Relaxed structures from a DFT study of an O vacancy near the interface of HfO2 on GaN(0001)

They can include metastable forms and reference structures, such as a clean host or a free molecule. Learned potentials proposed many of the starting structures, and made any amorphous part.

A periodic cell (Ga75H4Hf36N75O72, charge +2), relaxed in HSE06:
262
Lattice="11.4785 0 0 -0.4415 11.47 0 0.3635 -0.1144 23.3649" pbc="T T T"
N 10.278 7.855 0.041
N 6.738 0.437 0.142
N 8.92 2.593 0.109
N 5.752 3.42 0.121
N 4.84 6.429 0.116
N 4.15 9.355 0.143
N 0.989 10.271 0.138
N 0.594 1.629 0.185
N 2.578 4.044 0.166
N 10.954 4.715 0.216
N 7.014 8.635 0.161
N 3.653 1.013 0.327
N 7.999 5.639 0.263
N 1.845 7.089 0.267
N 9.342 10.946 0.305
Ga 0.522 8.463 0.745
Ga 8.853 9.076 0.675
Ga 7.518 3.806 0.815
Ga 4.371 4.607 0.776
Ga 9.822 6.127 0.834
Ga 5.841 10.089 0.821
Ga 2.796 10.626 0.763
Ga 8.491 0.84 0.851
Ga 5.381 1.656 0.873
Ga 2.256 2.24 0.927
Ga 10.721 2.915 0.863
Ga 1.227 5.291 0.86
Ga 6.639 6.868 0.945
Ga 3.568 7.669 0.971
Ga -0.335 11.423 0.99
N 0.492 8.423 2.728
N 8.875 9.157 2.69
N 2.73 10.695 2.747
N 8.462 0.778 2.786
N 5.366 1.565 2.801
N 2.263 2.284 2.846
N 10.661 3.016 2.813
N 7.563 3.836 2.77
N 4.435 4.612 2.752
N 1.339 5.345 2.801
N 9.758 6.13 2.784
N 6.652 6.88 2.837
N 5.813 9.991 2.771
N 3.576 7.66 2.865
N -0.385 11.442 2.88
Ga 6.694 0.29 3.429
Ga 3.604 1.005 3.418
Ga 8.884 2.556 3.432
Ga 5.784 3.356 3.409
Ga 2.684 4.089 3.423
Ga 11.059 4.826 3.424
Ga 8.006 5.613 3.437
Ga 1.78 7.137 3.417
Ga 10.203 7.921 3.391
Ga 7.127 8.692 3.399
Ga 4.055 9.458 3.429
Ga 0.975 10.169 3.423
Ga 9.303 10.922 3.418
Ga 0.494 1.769 3.477
Ga 4.886 6.367 3.457
N 6.682 0.265 5.374
N 3.592 1.016 5.363
N 0.478 1.782 5.408
N 8.872 2.554 5.381
N 5.79 3.334 5.356
N 2.689 4.088 5.372
N 11.065 4.843 5.38
N 7.991 5.622 5.381
N 4.903 6.386 5.391
N 1.798 7.14 5.371
N 10.193 7.916 5.355
N 7.116 8.678 5.357
N 4.039 9.438 5.373
N 0.943 10.185 5.372
N 9.304 10.946 5.367
Ga 11.516 -0.019 5.987
Ga 8.445 0.765 6.012
Ga 5.358 1.542 5.983
Ga 2.258 2.29 5.976
Ga 10.631 3.064 6.023
Ga 7.555 3.838 6.003
Ga 4.462 4.599 5.983
Ga 1.355 5.357 5.998
Ga 9.756 6.136 6.007
Ga 6.671 6.906 6.015
Ga 3.567 7.658 5.998
Ga 0.473 8.409 6.007
Ga 8.869 9.175 6.03
Ga 5.801 9.948 6.007
Ga 2.707 10.703 5.992
N 11.505 -0.013 7.934
N 5.362 1.542 7.934
N 2.248 2.284 7.918
N 4.469 4.604 7.917
N 2.698 10.701 7.934
N 8.442 0.763 7.968
N 10.623 3.065 7.987
N 7.559 3.844 7.954
N 1.354 5.353 7.961
N 9.748 6.138 7.965
N 6.667 6.913 7.979
N 3.565 7.657 7.958
N 0.462 8.405 7.962
N 8.857 9.182 7.992
N 5.79 9.948 7.96
Ga 3.59 1.02 8.522
Ga 0.48 1.763 8.54
Ga 5.788 3.336 8.543
Ga 2.712 4.068 8.501
Ga 0.923 10.199 8.539
Ga 6.676 0.257 8.578
Ga 8.846 2.546 8.592
Ga 11.054 4.863 8.589
Ga 7.988 5.63 8.597
Ga 4.896 6.38 8.567
Ga 1.797 7.144 8.573
Ga 10.174 7.912 8.636
Ga 4.027 9.443 8.575
Ga 9.317 10.958 8.629
Ga 7.097 8.694 8.659
N 2.744 4.04 10.432
N 6.678 0.27 10.536
N 3.599 1.022 10.459
N 0.478 1.754 10.497
N 5.79 3.36 10.485
N 4.885 6.374 10.523
N 4.017 9.455 10.537
N 0.926 10.203 10.473
N 8.821 2.545 10.582
N 11.047 4.855 10.578
N 7.978 5.635 10.557
N 1.787 7.125 10.556
N 10.168 7.917 10.598
N 7.063 8.719 10.648
N 9.322 10.969 10.596
Ga 2.263 2.271 11.006
Ga 10.63 3.039 11.03
Ga 1.397 5.271 10.999
Ga 5.359 1.58 11.069
Ga 7.513 3.866 11.134
Ga 4.466 4.593 11.125
Ga 3.575 7.664 11.1
Ga 0.46 8.457 11.105
Ga 2.672 10.728 11.073
Ga 11.545 -0.04 11.188
Ga 8.422 0.733 11.193
Ga 6.65 6.9 11.153
Ga 5.73 10.032 11.241
Ga 9.718 6.149 11.283
Ga 8.861 9.194 11.34
O 1.816 5.121 12.799
O 5.393 1.636 12.873
O 2.148 2.347 12.873
O 10.51 2.721 12.885
H 8.848 9.297 12.897
O 2.636 10.899 12.917
O 4.584 4.465 13.043
O 6.427 6.82 13.019
O 3.581 7.722 12.97
O 0.728 8.561 12.957
O -0.084 11.376 13.043
O 8.35 0.735 13.146
O 7.49 3.874 13.079
O 9.461 6.19 13.09
O 5.482 10.264 13.195
Hf 1.672 6.945 13.71
Hf 8.804 2.642 13.93
Hf 4.425 0.451 14.023
Hf 0.469 1.71 13.957
Hf 5.31 8.236 14.028
Hf 2.922 3.843 14.058
Hf 6.162 5.14 14.252
Hf 1.315 10.076 14.389
Hf 7.186 11.154 14.744
O 0.117 6.197 14.808
O 7.039 9.091 14.851
Hf 9.528 6.1 15.01
O 3.713 2.122 15.108
O 1.17 3.293 15.078
O 4.981 6.49 15.116
O 2.598 5.587 15.166
O 2.023 8.223 15.193
O 9.49 4.02 15.278
O 1.293 0.525 15.398
O 10.38 1.561 15.359
O 2.978 10.723 15.425
O 5.806 0.353 15.612
O 7.849 1.762 15.584
O 7.567 5.891 15.636
O 4.572 8.705 15.829
O -0.044 9.642 15.827
O 5.736 4.014 15.968
O 8.701 10.7 16.005
O 9.506 7.913 16.154
Hf 0.838 4.929 16.333
Hf 3.376 7.124 16.43
Hf 7.799 8.851 16.7
Hf 10.67 11.381 16.651
Hf 2.596 1.81 16.826
Hf 6.153 2.169 16.87
Hf 9.405 2.646 16.914
O 10.562 5.939 16.986
Hf 4.235 10.299 17.004
O 2.454 3.859 17.145
Hf 11.322 7.996 17.147
O 1.488 6.619 17.321
O 6.296 10.139 17.273
O 7.645 3.383 17.549
Hf 6.581 5.398 17.469
O 11.076 3.682 17.639
O 4.372 5.906 17.734
O 0.938 1.216 17.754
O 2.934 8.739 17.797
O 3.524 0.334 17.885
O 6.828 7.431 17.879
O 9.957 1.102 18.071
O 4.356 2.54 18.086
O 10.851 9.907 18.193
O 6.299 0.954 18.492
Hf 3.683 4.291 18.744
O 8.314 5.723 18.738
O 8.305 9.461 18.681
Hf 10.194 5.341 18.906
O 10.871 7.311 19.088
O 4.559 10.186 19.1
O 5.809 4.503 19.176
Hf 11.547 2.273 19.288
Hf 6.592 10.606 19.267
O 1.872 3.352 19.501
O 9.927 3.488 19.743
Hf 7.835 7.525 19.747
Hf 4.431 0.82 19.771
Hf 3.053 8.952 19.75
Hf 9.844 10.37 19.877
O 11.502 0.519 20.351
O 8.527 0.105 20.497
O 6.533 8.899 20.482
O 2.556 10.675 20.558
O 5.52 2.35 20.833
O 4.175 7.688 20.825
O 1.635 7.838 20.754
O 9.259 8.527 20.804
O 5.93 -0.034 20.923
O 3.819 4.699 20.885
O 9.988 5.796 21.014
O 2.829 1.546 21.125
Hf 6.07 4.27 21.127
O 6.817 6.384 21.142
Hf 11.059 7.639 21.202
O 11.339 9.723 21.152
O 7.879 3.388 21.317
O 1.273 5.339 21.27
O 11.593 2.843 21.365
Hf 1.495 -0.092 21.646
Hf 7.233 1.303 21.575
Hf 2.018 3.415 21.565
Hf 2.785 6.43 21.697
Hf 9.918 3.867 21.768
Hf 5.795 7.999 22.096
H 8.242 5.743 22.636
H 3.996 1.029 22.681
H 9.755 10.913 22.659

A periodic cell (Ga75H4Hf36N75O72, charge +2), relaxed in HSE06:
262
Lattice="11.4785 0 0 -0.4415 11.47 0 0.3635 -0.1144 23.3649" pbc="T T T"
N 10.276 7.871 0.049
N 6.72 0.441 0.093
N 8.921 2.62 0.116
N 5.737 3.45 0.111
N 4.821 6.446 0.109
N 7.007 8.643 0.148
N 4.142 9.365 0.133
N 0.988 10.29 0.126
N 0.592 1.659 0.176
N 2.568 4.065 0.174
N 10.953 4.737 0.214
N 3.646 1.032 0.315
N 7.993 5.652 0.255
N 1.844 7.102 0.302
N 9.335 10.961 0.291
Ga 0.521 8.479 0.75
Ga 8.847 9.088 0.67
Ga 8.48 0.86 0.819
Ga 5.379 1.676 0.85
Ga 7.511 3.819 0.81
Ga 4.359 4.627 0.782
Ga 9.818 6.14 0.834
Ga 5.837 10.09 0.809
Ga 2.793 10.642 0.758
Ga 2.25 2.258 0.93
Ga 10.714 2.942 0.86
Ga 1.218 5.31 0.878
Ga 6.631 6.886 0.935
Ga 3.566 7.69 0.984
Ga -0.339 11.449 0.971
N 0.487 8.438 2.735
N 8.869 9.169 2.687
N 2.726 10.708 2.743
N 8.453 0.79 2.764
N 5.364 1.577 2.784
N 2.259 2.297 2.849
N 10.656 3.031 2.815
N 7.555 3.85 2.767
N 4.429 4.626 2.758
N 1.332 5.357 2.817
N 9.752 6.142 2.787
N 6.646 6.893 2.832
N 5.809 10.003 2.762
N 0.051 -0.012 2.867
N 3.575 7.675 2.877
Ga 6.69 0.302 3.42
Ga 3.603 1.018 3.413
Ga 8.878 2.566 3.424
Ga 5.779 3.367 3.406
Ga 2.678 4.102 3.43
Ga 11.051 4.838 3.434
Ga 7.999 5.626 3.437
Ga 1.775 7.151 3.422
Ga 10.196 7.934 3.393
Ga 7.122 8.703 3.398
Ga 4.052 9.473 3.431
Ga 0.967 10.186 3.422
Ga 9.297 10.937 3.406
Ga 0.487 1.781 3.475
Ga 4.885 6.38 3.462
N 6.679 0.273 5.368
N 3.59 1.024 5.362
N 0.472 1.791 5.409
N 8.868 2.562 5.379
N 5.788 3.342 5.357
N 2.686 4.098 5.38
N 11.059 4.853 5.392
N 7.986 5.632 5.385
N 4.901 6.395 5.396
N 1.794 7.149 5.378
N 10.187 7.925 5.361
N 7.112 8.686 5.359
N 4.035 9.448 5.376
N 0.937 10.195 5.373
N 9.299 10.956 5.362
Ga 11.509 -0.009 5.989
Ga 8.441 0.774 6.012
Ga 5.357 1.55 5.982
Ga 2.252 2.297 5.975
Ga 10.625 3.072 6.03
Ga 7.554 3.846 6.006
Ga 4.46 4.608 5.987
Ga 1.349 5.366 6.007
Ga 9.75 6.146 6.018
Ga 6.668 6.914 6.025
Ga 3.564 7.666 6.002
Ga 0.468 8.417 6.011
Ga 8.865 9.186 6.033
Ga 5.798 9.958 6.008
Ga 2.702 10.71 5.993
N 11.498 -0.008 7.941
N 5.364 1.547 7.936
N 2.242 2.287 7.917
N 4.47 4.613 7.922
N 2.692 10.701 7.937
N 8.44 0.77 7.972
N 10.619 3.07 7.999
N 7.563 3.851 7.961
N 1.35 5.357 7.975
N 9.743 6.144 7.98
N 6.664 6.919 7.992
N 3.561 7.66 7.964
N 0.458 8.405 7.969
N 8.855 9.189 8
N 5.787 9.953 7.964
Ga 3.587 1.023 8.509
Ga 0.476 1.767 8.55
Ga 5.79 3.345 8.541
Ga 2.713 4.07 8.5
Ga 0.914 10.199 8.541
Ga 6.676 0.259 8.585
Ga 8.843 2.549 8.607
Ga 11.049 4.868 8.606
Ga 7.984 5.636 8.617
Ga 4.891 6.388 8.582
Ga 1.797 7.149 8.586
Ga 10.17 7.917 8.649
Ga 4.024 9.443 8.581
Ga 9.311 10.965 8.641
Ga 7.096 8.701 8.667
N 3.598 1.019 10.442
N 2.755 4.032 10.429
N 6.679 0.266 10.547
N 0.477 1.753 10.514
N 5.798 3.368 10.481
N 4.877 6.385 10.545
N 4.012 9.449 10.546
N 0.914 10.194 10.476
N 8.82 2.543 10.603
N 11.045 4.859 10.603
N 7.972 5.641 10.585
N 1.789 7.122 10.575
N 10.165 7.92 10.613
N 9.316 10.976 10.612
N 7.061 8.727 10.656
Ga 5.357 1.585 11.039
Ga 2.269 2.266 11.006
Ga 1.407 5.26 11.001
Ga 2.663 10.727 11.05
Ga 10.629 3.041 11.052
Ga 4.473 4.596 11.132
Ga 3.569 7.67 11.144
Ga 0.459 8.448 11.125
Ga 11.541 -0.046 11.198
Ga 8.415 0.732 11.233
Ga 7.515 3.865 11.157
Ga 6.642 6.916 11.172
Ga 9.711 6.159 11.321
Ga 5.722 10.027 11.257
Ga 8.858 9.199 11.355
O 5.368 1.666 12.839
O 1.897 5.083 12.784
O 2.183 2.316 12.878
O 10.523 2.729 12.914
H 8.843 9.307 12.91
O 2.603 10.904 12.886
O 6.388 6.879 13.041
O 3.553 7.745 13.033
O 0.74 8.52 12.982
O 7.514 3.876 13.105
O 4.643 4.479 13.052
O 9.437 6.24 13.127
O -0.09 11.348 13.062
O 8.341 0.73 13.198
O 5.432 10.257 13.212
Hf 1.668 6.872 13.726
Hf 4.438 0.422 13.948
Hf 0.485 1.686 13.959
Hf 8.824 2.638 13.974
Hf 3 3.797 14.049
Hf 5.276 8.248 14.117
Hf 6.216 5.188 14.255
Hf 1.32 10.044 14.385
O 0.146 5.964 14.706
Hf 7.238 11.128 14.841
O 7.034 9.063 14.867
O 3.807 2.101 15.126
O 1.279 3.187 15.114
Hf 9.589 6.134 15.055
O 2.65 5.54 15.156
O 4.988 6.497 15.152
O 9.447 4.021 15.34
O 1.874 8.098 15.31
O 3.037 10.632 15.345
O 1.348 0.513 15.393
O 10.409 1.58 15.382
O 5.797 0.378 15.569
O 7.864 1.736 15.641
O 7.597 5.955 15.658
O 0.023 9.677 15.865
O 5.767 4.047 15.961
O 4.506 8.667 15.999
O 8.811 10.658 15.974
O 9.64 7.932 16.129
Hf 0.862 4.843 16.317
Hf 3.349 7.039 16.471
Hf 7.925 8.771 16.676
Hf 10.713 11.383 16.67
Hf 2.593 1.809 16.79
Hf 6.117 2.193 16.836
Hf 4.371 10.445 16.902
Hf 9.384 2.641 16.964
O 10.697 5.995 16.975
O 2.504 3.817 17.142
O 6.462 10.226 17.116
Hf 0.188 8.055 17.223
O 1.615 6.356 17.419
Hf 6.602 5.407 17.488
O 7.601 3.343 17.596
O 11.085 3.673 17.624
O 3.532 0.303 17.837
O 0.961 1.231 17.772
O 4.419 5.914 17.765
O 6.854 7.438 17.895
O 2.288 8.653 17.88
O 9.969 1.09 18.092
O 4.353 2.539 18.137
O 10.899 9.934 18.217
O 6.161 0.826 18.38
O 8.4 5.742 18.68
O 8.328 9.42 18.655
Hf 3.669 4.306 18.764
Hf 10.292 5.379 18.878
O 4.595 9.841 18.866
O 11.045 7.311 19.109
O 5.822 4.51 19.195
Hf 6.57 10.509 19.177
Hf 11.546 2.278 19.297
O 1.843 3.4 19.513
Hf 4.384 0.863 19.73
O 9.926 3.514 19.705
Hf 2.971 8.931 19.689
Hf 7.864 7.49 19.762
Hf 9.852 10.362 19.856
O 8.467 0.066 20.419
O 11.483 0.532 20.377
O 6.568 8.88 20.482
O 2.587 10.699 20.474
O 5.86 -0.102 20.781
O 5.505 2.314 20.811
O 4.169 7.665 20.792
O 9.294 8.511 20.772
O 3.828 4.674 20.905
O 1.662 7.878 20.89
O 9.986 5.809 20.992
O 2.801 1.564 21.097
Hf 6.064 4.254 21.142
O 6.826 6.355 21.147
O 11.354 9.728 21.132
Hf 11.094 7.631 21.214
O 7.862 3.314 21.293
O 1.29 5.368 21.282
O 11.561 2.869 21.362
Hf 7.184 1.231 21.497
Hf 1.513 -0.106 21.614
Hf 1.986 3.436 21.583
Hf 9.88 3.874 21.738
Hf 2.817 6.437 21.74
Hf 5.765 7.997 22.066
H 8.234 5.767 22.631
H 9.762 10.918 22.645
H 3.979 1.05 22.67

A periodic cell (Ga75H4Hf36N75O72, charge +1, net moment 1 μB), relaxed in HSE06:
262
Lattice="11.4785 0 0 -0.4415 11.47 0 0.3635 -0.1144 23.3649" pbc="T T T"
N 6.715 0.44 0.079
N 8.924 2.623 0.088
N 5.754 3.428 0.086
N 4.849 6.424 0.12
N 10.26 7.888 0.076
N 0.986 10.286 0.114
N 0.581 1.638 0.162
N 2.561 4.036 0.152
N 10.954 4.742 0.184
N 1.831 7.077 0.239
N 6.994 8.645 0.177
N 4.142 9.362 0.16
N 3.651 1.018 0.327
N 7.996 5.657 0.262
N 9.329 10.955 0.308
Ga 0.532 8.472 0.734
Ga 8.822 9.094 0.694
Ga 8.476 0.865 0.797
Ga 5.381 1.661 0.85
Ga 10.709 2.936 0.827
Ga 7.527 3.813 0.792
Ga 4.36 4.607 0.753
Ga 9.819 6.137 0.833
Ga 5.828 10.09 0.816
Ga 2.789 10.63 0.755
Ga 2.247 2.243 0.913
Ga 1.23 5.291 0.851
Ga 6.623 6.88 0.942
Ga 3.559 7.659 0.944
Ga -0.339 11.429 0.976
N 4.436 4.603 2.738
N 0.499 8.422 2.724
N 8.875 9.157 2.702
N 2.728 10.692 2.745
N 8.461 0.781 2.752
N 5.37 1.563 2.784
N 2.263 2.281 2.838
N 10.668 3.02 2.794
N 7.565 3.836 2.757
N 1.343 5.342 2.796
N 9.764 6.127 2.785
N 6.654 6.877 2.841
N 3.575 7.652 2.85
N 5.814 9.992 2.771
N -0.38 11.444 2.87
Ga 6.701 0.29 3.414
Ga 3.607 1.001 3.406
Ga 8.892 2.554 3.414
Ga 5.788 3.353 3.397
Ga 2.688 4.083 3.419
Ga 11.066 4.821 3.424
Ga 8.009 5.609 3.433
Ga 4.885 6.359 3.447
Ga 1.785 7.133 3.414
Ga 10.21 7.919 3.388
Ga 7.125 8.688 3.4
Ga 4.053 9.45 3.417
Ga 0.976 10.17 3.424
Ga 9.305 10.929 3.404
Ga 0.496 1.771 3.469
N 5.8 3.323 5.35
N 6.697 0.251 5.359
N 3.6 1.004 5.355
N 0.493 1.776 5.405
N 8.893 2.541 5.374
N 2.701 4.079 5.372
N 11.082 4.831 5.385
N 8.005 5.608 5.381
N 4.908 6.37 5.385
N 1.808 7.128 5.373
N 10.208 7.901 5.356
N 7.127 8.663 5.357
N 4.044 9.423 5.367
N 0.951 10.177 5.376
N 9.322 10.939 5.359
Ga 11.53 -0.02 5.994
Ga 8.458 0.75 6.005
Ga 5.371 1.524 5.967
Ga 2.272 2.281 5.983
Ga 10.652 3.054 6.036
Ga 7.569 3.819 5.996
Ga 4.472 4.585 5.995
Ga 1.369 5.346 6.011
Ga 9.772 6.121 6.013
Ga 6.676 6.887 6.01
Ga 3.577 7.644 6.003
Ga 0.487 8.398 6.015
Ga 8.884 9.164 6.019
Ga 5.808 9.934 5.998
Ga 2.718 10.69 5.996
N 11.533 -0.011 7.947
N 5.384 1.502 7.908
N 2.277 2.275 7.927
N 7.581 3.807 7.949
N 4.487 4.579 7.936
N 5.803 9.916 7.947
N 2.715 10.681 7.942
N 8.465 0.732 7.96
N 10.664 3.052 8.011
N 1.377 5.34 7.978
N 9.77 6.111 7.976
N 6.674 6.882 7.971
N 3.577 7.632 7.965
N 0.482 8.389 7.973
N 8.886 9.163 7.978
Ga 3.618 1.005 8.526
Ga 5.804 3.284 8.533
Ga 2.727 4.054 8.54
Ga 6.692 0.22 8.573
Ga 0.529 1.754 8.589
Ga 8.883 2.511 8.582
Ga 11.089 4.854 8.631
Ga 7.999 5.601 8.585
Ga 4.905 6.361 8.595
Ga 1.815 7.128 8.602
Ga 10.191 7.89 8.64
Ga 7.123 8.665 8.636
Ga 4.045 9.414 8.589
Ga 0.938 10.187 8.555
Ga 9.349 10.934 8.63
N 3.644 1.003 10.45
N 6.704 0.196 10.519
N 5.809 3.261 10.461
N 2.765 4.035 10.478
N 7.978 5.586 10.536
N 4.033 9.414 10.548
N 0.936 10.193 10.49
N 0.563 1.76 10.57
N 8.882 2.486 10.561
N 11.1 4.856 10.642
N 4.88 6.354 10.565
N 1.797 7.117 10.589
N 10.187 7.884 10.6
N 7.113 8.669 10.594
N 9.376 10.935 10.597
Ga 5.4 1.489 11.128
Ga 2.373 2.264 11.106
Ga 10.668 3.029 11.053
Ga 7.539 3.79 11.062
Ga 4.522 4.531 11.126
Ga 1.464 5.275 11.113
Ga 0.467 8.448 11.114
Ga 2.706 10.714 11.062
Ga 11.579 -0.032 11.237
Ga 8.441 0.666 11.159
Ga 6.668 6.884 11.151
Ga 3.566 7.654 11.182
Ga 9.703 6.123 11.288
Ga 8.877 9.159 11.335
Ga 5.774 9.939 11.26
O 5.402 1.27 12.929
O 10.589 2.781 12.907
O 7.488 3.684 12.938
O 2.053 5.253 12.927
H 8.851 9.261 12.892
O 2.515 10.999 12.854
O 2.519 2.354 13.002
O 4.787 4.25 12.968
O 6.407 6.847 13.004
O 0.644 8.615 12.995
O 0.348 0.038 13.116
O 8.318 0.6 13.094
O 9.277 6.248 13.065
O 3.406 7.841 13.075
O 5.666 9.912 13.13
Hf 0.683 1.894 13.93
Hf 8.81 2.472 13.872
Hf 1.534 7.019 13.863
Hf 3.965 0.794 14.11
Hf 6.407 5.087 14.144
Hf 5.159 8.03 14.165
Hf 3.306 4.294 14.33
Hf 1.255 10.175 14.332
Hf 6.933 11.039 14.615
O 11.441 5.993 14.692
O 4.712 6.052 14.698
O 8.976 4.091 15.034
Hf 9.428 6.181 14.997
O 6.852 8.976 14.973
O 1.434 3.403 15.093
O 1.883 0.808 15.159
O 3.11 10.459 15.165
O 10.477 1.801 15.34
O 4.001 2.475 15.387
O 2.406 5.871 15.393
O 5.626 0.363 15.529
O 7.776 1.725 15.527
O 1.504 8.261 15.47
O 7.436 6.277 15.615
O -0.103 10.141 15.815
O 5.946 4.108 15.883
O 8.576 10.698 15.881
O 4.334 8.399 16.101
O 9.713 7.923 16.241
Hf 0.701 4.903 16.298
Hf 10.738 0.162 16.671
Hf 6.078 2.194 16.713
Hf 7.845 8.798 16.674
O 9.992 5.268 16.824
Hf 4.258 10.387 16.835
Hf 2.548 2.062 16.896
Hf 9.37 3.111 16.868
Hf 2.992 7.138 16.893
O 6.29 10.138 17.146
O 2.477 4.15 17.197
Hf 0.026 8.539 17.18
Hf 6.621 5.455 17.48
O 4.499 5.919 17.545
O 0.834 6.528 17.489
O 0.872 1.229 17.603
O 7.556 3.435 17.58
O 11.331 3.614 17.613
O 3.532 0.407 17.709
O 6.871 7.488 17.942
O 2.094 8.803 17.917
O 9.817 1.427 18.012
O 4.332 2.658 18.142
O 10.684 10.178 18.182
O 6.143 0.885 18.344
O 8.256 9.513 18.673
Hf 3.726 4.47 18.8
Hf 10.351 5.588 18.814
O 8.384 5.79 18.779
O 4.453 9.901 18.864
O 10.581 7.604 19.084
Hf 11.523 2.314 19.215
O 5.804 4.669 19.222
Hf 6.457 10.532 19.164
O 1.956 3.174 19.451
O 10.043 3.738 19.65
Hf 4.37 0.952 19.651
Hf 2.887 8.956 19.747
Hf 7.917 7.552 19.762
Hf 9.718 10.443 19.936
O 11.446 0.566 20.307
O 8.417 0.133 20.412
O 2.47 10.743 20.425
O 6.489 8.901 20.456
O 5.527 2.401 20.748
O 5.8 -0.024 20.758
O 3.837 4.708 20.932
O 4.078 7.781 20.927
O 1.49 7.882 20.854
O 9.97 5.933 21.026
O 9.13 8.697 20.967
Hf 6.104 4.325 21.149
O 1.26 5.264 21.12
O 2.865 1.542 21.189
O 6.842 6.409 21.162
O 11.267 9.823 21.171
O 11.562 2.852 21.324
O 7.904 3.382 21.262
Hf 10.933 7.775 21.266
Hf 7.146 1.3 21.489
Hf 2.007 3.395 21.524
Hf 1.459 -0.033 21.613
Hf 2.706 6.43 21.624
Hf 9.933 3.96 21.687
Hf 5.77 8.005 22.06
H 8.241 5.781 22.639
H 3.97 1.022 22.679
H 9.776 10.87 22.663
